First-principles data

Q: What does TM give for AgCu6(11-20) surface [R-3, no. 148] (6.8 Å film)?
A: The work function Φ is 4.46 eV.

Q: What does PET-OMat-S (machine-learned potential) give for Cd-site Zn in CdHg2MgSe4 [I-42m, no. 121] (1 in 4)?
A: The ΔE_sub is -0.09 eV.

Q: What does HSE06 give for O-site Si (site 8 of 8) in β-BiO4Ta (1 in 16)?
A: The average distance from the dopant site to its 3 nearest neighbors is 2.375 Å and the relative change in volume per atom is 6.201 %.

Q: What does LDA give for Cd-site W in stannite-type CdCu2SnTe4 (1 in 4) (remark: doubtful)?
A: The total magnetization of the cell is 0.199 μ_B and the max. atomic spin moment ms is 0.098 μ_B.

Q: What does WC give for Cu2Se2Sr(10-11) surface [P-3m1, no. 164] (9.5 Å film) (remark: doubtful: it includes the strain energy of another functional's geometry)?
A: The specific surface energy is 0.24 J/m^2.

Q: What does r2SCAN give for Cr3Si-type Nb3Pt?
A: The ρ is 11.40 g/cm3, the mean NN distance is 2.660 Å, the a-axis length is 5.168 Å and the average bond length from Nb to its 14 closest atoms is 3.003 Å.
Experiment gives it a density of 11.5 g/cm³ and a = 5.153 Å.

Q: What does BEEF-vdW give for Zr substituting for Hf in HfTaB4 [P6/mmm] (1 in 4)?
A: The ΔE_sub is -0.02 eV.

Q: What does BEEF-vdW give for CuNbRu2Ta2(110) surface [P4mm, no. 99] (8.5 Å film)?
A: The work function Φ is 4.53 eV.

Q: What does HSE06 give for S-site P in Mg2OS [Pmmn, no. 59] (1 in 8)?
A: The ΔE_sub is 3.30 eV.

Q: What does HSE06+D3 give for a sheet of MgS2C2O6F6 [R-3] (2 layers)?
A: The calculated smallest direct gap is 8.895 eV.

Q: What does LDA give for N3O2Ti8(110) surface [C2/m, no. 12] (5.0 Å film)?
A: The electronic density of states near the Fermi level (within about 0.2 eV) is 0.957 states/eV per atom.

Task: estimate the HISS result for the (11-20) surface of MgLa2HfO6 [R-3] (8.6 Å film) (remark: doubtful: it includes the strain energy of another functional's geometry).
Answer: specific surface energy 1.21 J/m^2